Within HSE06, triclinic Cu₃AgGe₂S₆ in P1 is found to have an energy of mixing from Cu2GeS3 and Ag2GeS3 in the Cc structure of 10.10 meV/atom.